Calculated properties

We ran DD-RSH-CAM on Ga incorporated on the Ge sublattice in TiGeN₂O (Cc) (1 out of 6) and found that its calculated largest energy gap near the Fermi level is 3.191 eV, its calculated HOMO-LUMO gap is 1.703 eV, its M_tot per cell is 1 μB and its maximum site-projected spin moment is 0.646 μB. When Zr incorporated on the Sc sublattice in LaScTiIr₂ (I4̄m2) (1 out of 5) is calculated with PET-OMAD-S (machine-learned potential), the energy of substitution is 0.13 eV. When HfTiAl2 (P4/mmm) is calculated with optB88-vdW, the electronic density of states near the Fermi level (within about 0.4 eV) is 0.804 states/eV per atom. We ran r2SCAN on β-U₂N₃(101̄1) (8.3 Å slab) and found that its vacuum work function is 3.41 eV.